Simulation summary

formula  symmetry  system  theory  HSE06 rms displacement of Cu along one axis at 0 K [Å]  HSE06 rms displacement of Cu along one axis at 298 K [Å]
RbCuS  P6<sub>3</sub>/mmc, No. 194  element: Cu  harmonic phonons in HSE06 (as a correction to r2SCAN's)  0.0507  0.114